DFT results

When Mg2BiSbN4 in Pmn21 is calculated with hybrid DFT (HSE06), the length of lattice vector a is 7.635 Å, the unit-cell parameter b is 5.786 Å, the c lattice constant is 5.404 Å, the density is 6.057 g/cm^3, the nearest-neighbor distance averaged over all atoms is 2.046 Å and the average bond length from Mg to its 4 closest atoms is 2.136 Å.
We ran hybrid DFT (HSE06) on Zn-site Pb (6-fold site) in hexagonal Mo3O8Zn2 in P63mc, No. 186 (1 in 4) (remark: doubtful: this method may have relaxed the cell to another structure than the given one) and found that its length of lattice vector a is 5.731 Å, its c lattice constant is 11.08 Å, its ⟨d_NN⟩ (dopant site, 6-fold coordination) is 2.458 Å and its relative change in mean atomic volume is 6.088 %.
We ran DFT (r2SCAN) on tetragonal Co2Nb3W in P4/mmm, No. 123 and found that its length of lattice vector a is 3.167 Å, its c lattice constant is 9.256 Å, its density is 10.38 g/cm^3, its nearest-neighbor distance averaged over all atoms is 2.711 Å and its average bond length from Nb to its 8 closest atoms is 2.720 Å.
We ran DFT (r2SCAN) on Co-site Zn (5-fold site) in orthorhombic Co2Ge2Y in Cmme, No. 67 (1 in 12) and found that its length of lattice vector a is 5.676 Å, its unit-cell parameter b is 5.678 Å, its c lattice constant is 9.715 Å, its ⟨d_NN⟩ (dopant site, 5-fold coordination) is 2.501 Å and its relative change in mean atomic volume is 1.279 %.